At the rev-vdW-DF2 with HSE06 band edges level, Cl on Se's site in MgZnSe2 (space group P-4m2) (an ordered alloy, with the pure elements as reservoirs) (remark: not checked against measurements) shows a formation energy (EF = Eg/2) of -0.68 eV and a thermodynamically stable charge state at EF = E_VBM + Eg/2 of 1 e. At the r2SCAN ΔSCF on r2SCAN+rVV10 geometries level, a Br atom (bonded to Ti of the surface) of adsorbed atomic Br on bare TiN(100) (coverage 0.86 per nm²) (remark: its lab check passed, but had no case like this) shows an EB(Br 3d5/2) (EF = 0, calibrated to one experimental line) of 68.51 eV. At the r²SCAN level, Ti_Ga at the As core of the 30° Shockley partial dislocation in gallium monoarsenide (space group F-43m) (Burgers vector 1/6⟨112⟩, line along ⟨110⟩, glide plane (111), core structure: glide set, with its core atoms paired along the line, one defect per 16.0 Å of line) (remark: this method missed its lab check in Si; includes the potential of a charged line, which depends on the cell) shows a dislocation binding energy with the Fermi level at the middle of the band gap, positive if attractive, defect charge 0 in the bulk and -2 at the dislocation core of 0.58 eV and a segregation energy to the dislocation for charge state -1, sign chosen so that positive means attraction of 1.32 eV. According to r2SCAN+rVV10, an N atom (bonded to 2 C and Hf; one of 2 alike) of intact adsorbed Hf(NMe2)4 on bare Ge(100) p(2×2) surface with tilted dimers (surface concentration Γ = 0.78 nm⁻²) has a length of the shortest nitrogen–carbon bond of 1.45 Å, a longest N-C bond distance of 1.46 Å, a d(N–Hf) of 2.03 Å and a height z (z = 0 at the top heavy atom of the adsorbate-free surface) of 3.3 Å.